DFT results

K2Pd3Te4 [Fmmm], (001) surface, 20.2 Å film by HSEsol -> IP 4.02 eV
Ba4N2HBr(11-20) slab [R-3m], 8.0 Å thin film by TM -> IP 2.27 eV
K2HgTe2 [C2/m], (010) surface, 10.6 Å film by DFT (r2SCAN) -> IP 4.84 eV
Mo2Se3Te, neutral Se-on-Te antisite in a sheet, 36-atom cell by HSE12s (remark: doubtful) -> IP 5.85 eV
MgCu2SnSe4 [Pmn21], (110) surface, 10.6 Å film by optB88-vdW -> IP 4.91 eV
CdCu2GeSTe3(010) slab [Cm], 12.7 Å thin film by BEEF-vdW -> IP 5.20 eV
Mg2ZnO3, (001) film, about 13 Å thick ({100} on the underlying cubic axes), with Hg for the outermost Zn by HLE17 -> IP 4.16 eV
Sn2O3 [R-3], freestanding sheet, layer count 2 by sX-LDA -> IP 5.82 eV
Mg4NiO5 [C2/m], (100) surface, 8.6 Å film by HISS -> IP 4.41 eV
ZrMgN2(101) slab [I4_1/amd], 12.0 Å thin film by DFT (r2SCAN) -> IP 4.39 eV
Ga3NPAs [Imm2], (100) surface, 7.4 Å film by MS2 -> IP 4.88 eV
ZnRhF6 [R-3], (10-10) surface, 7.2 Å film by hybrid DFT (HSE06) (remark: doubtful: this k-mesh is coarse for a metal) -> IP 9.41 eV
Rb2TeCl2Br4 [I4/m], (101) surface, 18.3 Å film by rev-vdW-DF2 -> IP 6.29 eV
ZnAs2(001) slab [P4_32_12], 9.7 Å thin film by HSEsol -> IP 5.15 eV
Cu3TlS2(100) slab [C2/m], 13.3 Å thin film by hybrid DFT (HSE06) -> IP 4.46 eV
IrSiTe(100) slab [P2_1/c], 11.5 Å thin film by DFT (r2SCAN) -> IP 5.25 eV